{"compound": "amorphous MgAl2O4", "system": "one Kr atom, at one cell's bottleneck, in a ring of 4 Al, 1 Mg and 5 O atoms, centred 1.98 Å from the nearest atom of the undisturbed glass, closest contact Kr to O 2.49 Å, at the transition state", "method": "r2SCAN+rVV10", "remark": "a learned potential made the glass; bonds of the glass change; a lower path may be missing", "Bader charge of Kr [e]": -0.09, "largest displacement of an atom of the glass [Å]": 2.06, "strain energy of the glass [eV]": 3.39, "strain energy that stays once the gas is removed [eV]": 1.78}